DFT results

LuNbO4 (lutetium niobate) in C2/m, #12 by hybrid DFT (HSE06) → V/N 14.8 Å3/atom
L12 Pd3Fe in Pm-3m, #221, Sc_Fe center, 1/8 substitution by DFT-PBEsol → lattice constant a 3.842 Å, average distance from the impurity site to the 12 nearest atoms 2.756 Å, relative change in volume per atom 1.232 %
TiAgAl2 in I-4m2, (100) surface, 3.9 Å film by hybrid DFT (HSE06) → work function 3.82 eV
Ni3GeSi2, (001)-oriented film, approximately 8 Å in thickness, {101}-oriented with respect to the parent tetragonal axes by DFT-PBEsol → lattice constant a 3.144 Å, b lattice parameter 5.703 Å, average nearest-neighbor distance ⟨dNN⟩ 2.267 Å, distance between the outermost atomic planes 6.579 Å